Simulation summary

scalar-relativistic r2SCAN predicts that an isolated pair of neutral B and Sr atoms (lowest electronic state found, positive if the Sr end is positive) has a dipole at 0.125 Å internuclear separation of 0.18 D, a dipole at 0.15 Å internuclear separation of 0.06 D, a dipole at 0.2 Å internuclear separation of 0.01 D, a dipole at 0.25 Å internuclear separation of 0.06 D, a dipole at 0.3 Å internuclear separation of -0.26 D and a dipole at 0.35 Å internuclear separation of -0.57 D.
ωB97M-V//ωB97X-D3(BJ) predicts that the gas-phase dissociation SnMe(NMe2)2⁺ → SnMe(NMe2)⁺ + NMe2 (remark: not checked against measurements) has an energy of dissociation at 0 K of 2.45 eV.
B3LYP-D4/C-PCM with no outer waters predicts that the neutral complex [TeCl(OH)3(H2O)2] in water (distorted octahedral, S = 0) has a r(Te–Cl) of 2.743 Å, a shortest Te–O(hydroxide) distance of 1.974 Å, a d_max(Te–OH) of 1.999 Å, a shortest Te–O_w bond distance of 2.732 Å and a maximum Te–O(water) bond length of 2.742 Å.
PBE0-D3(BJ)//ωB97X-D3(BJ) gives the gas-phase ion-pair formation e⁻ + InH(OtBu) → InH⁻ + OtBu⁺ (rearranged) + e⁻ (remark: not checked against measurements) a thermochemical threshold E_th(0 K) of 7.41 eV.
transition-state theory on HSE06-D3(BJ)//r2SCAN+rVV10 with a CCSD(T) cluster correction predicts that the etch step (*O)3SiF + CHF3(g) → (*O)2SiF2 + *OCHF2 (CHF3 breaking the Si-O back bond) on low-cristobalite SiO2(101) surface with 4.9 F per 100 Å² (1.63 nm² supercell) (remark: r2SCAN+rVV10 missed its lab check on barriers) has a log10 of the forward rate per vacant site (s⁻¹) from the gas at a reactant partial pressure of 1 Torr and 25 °C of -48.0, a log10 of the forward rate per vacant site (s⁻¹) from the gas at a reactant partial pressure of 1 Torr and 250 °C of -26.5, a log10 of the forward rate per vacant site (s⁻¹) from the gas at a reactant partial pressure of 1 Torr and 600 °C of -14.9, a log10 of the forward rate constant (s⁻¹) at 25 °C, starting from the adsorbed reactant of -40.4 and a log10 of the forward rate constant (s⁻¹) at 250 °C, starting from the adsorbed reactant of -18.0.
transition-state theory on ωB97M-V//PBE0-D3(BJ) predicts that the gas-phase reaction SeH(vinyl) → Se + C2H4 (remark: not checked against measurements; spin-contaminated; the products need a change of spin) has a lg(k∞/s⁻¹) at T = 200 °C of -7.8, a lg(k∞/s⁻¹) at T = 300 °C of -4.1 and a lg(k∞/s⁻¹) at T = 400 °C of -1.5.
harmonic transition-state theory on RPBE//rev-vdW-DF2 predicts that Al(C2H5)2(CH3)(a) → Al(C2H5)(CH3)(a) + C2H5(a) at the Al-terminated Al3Ta(110) surface has a log10 k_f(200 °C) in s⁻¹ of 11.7, a log10 k_f(300 °C) in s⁻¹ of 11.9, a log10 k_f(400 °C) in s⁻¹ of 12.1, a log10 of the reverse rate coefficient in s⁻¹ per surface site at 300 °C, for unit coverages of the reacting species of 8.8 and a log₁₀ of the surface reaction probability per collision from the gas phase at 300 °C of -7.0.
PBE0-D3(BJ)//ωB97X-D3(BJ) predicts that the dissociative attachment process e + AlBr2I → I⁻ + AlBr2 in the gas phase (remark: not checked against measurements) has a thermochemical threshold E_th(0 K) of 0.37 eV.